tetragonal LiBaTaSe4 [I-4] by DD-r²SCANH with spin-orbit coupling => calculated energy gap 2.93 eV
triclinic Lu(IO3)(SO4) [P-1] by r²SCAN+rVV10 => enthalpy of formation -1.75 eV per atom